Calculations on the (100) surface of K2Au3 (Immm) (7.3 Å film) with PET-OMAD-S (machine-learned potential) yield a surface energy of 0.46 J/m². With PBE+D3(BJ), we obtain for the (001) surface of α-cristobalite SiO2 (P41212) (21.1 Å film) (remark: doubtful: it includes the strain energy of another functional's geometry) a surface energy of 2.09 J/m². Experimentally, SiO2 (amorphous) has a mean surface energy of 0.26 J/m² (296 K, total surface energy (enthalpy), heat of solution). With r²SCAN+SOC, we obtain for the (100) surface of BiYO2Te (I4mm) (7.8 Å film) (remark: doubtful: it includes the strain energy of another functional's geometry) a surface energy of 0.73 J/m². Calculations on Ir2Al9(001) (P2_1/c) (slab thickness = 8.7 Å) with r2SCAN (remark: doubtful: it includes the strain energy of another functional's geometry) yield a surface energy of 1.68 J/m². Calculations on chalcopyrite CuGaSe2(110) (I-42d) (slab thickness = 8.0 Å) with PBEsol (remark: doubtful: it includes the strain energy of another functional's geometry) yield a surface energy of 0.43 J/m². Calculations on the (100) surface of Hf3Si2 (P4/mbm) (3.5 Å film) with LDA (remark: doubtful: it includes the strain energy of another functional's geometry) yield a surface energy of 2.72 J/m². With PET-OMat-S+D3(BJ) (machine-learned potential), we obtain for ordered Ga0.5Al0.5N(11-20) (P3m1) (slab thickness = 9.5 Å) a surface energy of 2.39 J/m². With PBEsol, we obtain for the (100) surface of tetragonal WO3 (P4/ncc) (10.5 Å film) a surface energy of 0.89 J/m². Calculations on L12 Au3Li(111) (slab thickness = 11.5 Å) with LDA (remark: doubtful: it includes the strain energy of another functional's geometry) yield a surface energy of 1.20 J/m². With PET-OMAD-S (machine-learned potential), we obtain for Ga2AlAs3(100) (Imm2) (slab thickness = 8.0 Å) a surface energy of 0.68 J/m². With PBEsol, we obtain for the (11-20) surface of NiFe (P-6m2) (8.6 Å film) a surface energy of 2.62 J/m². Calculations on the (100) surface of AlGaAs2 (P-4m2) (18.3 Å film) with PBE yield a surface energy of 0.64 J/m². With PBEsol, we obtain for HgP4(010) (P2_1/c) (slab thickness = 13.0 Å) a surface energy of 0.65 J/m². With PBE, we obtain for TiIrSi2(010) (P2_1/m) (slab thickness = 8.0 Å) (remark: doubtful: it includes the strain energy of another functional's geometry) a surface energy of 1.26 J/m². With PBEsol, we obtain for Ti2CoNiSi2(100) (Pmn2_1) (slab thickness = 7.3 Å) (remark: doubtful: it includes the strain energy of another functional's geometry) a surface energy of 2.85 J/m². With r²SCAN+rVV10, we obtain for the (010) surface of NbVO5 (Cm) (3.7 Å film) a surface energy of 0.69 J/m².